{"formula": "tetragonal ordered Mg0.5Zn0.5Se", "sg": "No. 115", "case": "(100) surface, terminated by MgSe over ZnSe, from the bulk band edges", "xc": "r2SCAN+rVV10", "ionization potential (IP) [eV]": 6.01}